{"formula": "Li2MgCdF6", "sg": "P4/mmm", "xc": "PBEsol+D3(BJ)", "remark": "doubtful: it includes the strain energy of another functional's geometry", "formation energy [eV/atom]": -2.5}
{"formula": "CoFe3N4", "sg": "Pmm2", "xc": "MS1", "density of states within about 0.4 eV of the Fermi level [states/eV per atom]": 0.392}